DFT results

## HfCoZn (No. 11)
r²SCAN results
mean atomic volume: 15 A^3/atom

## YNiAl2 (Cmmm)
r²SCAN results
mean atomic volume: 18 A^3/atom